hexagonal BaKSb (P6$_{3}$/mmc) by HSE06 => cell volume per atom 39 Å3/atom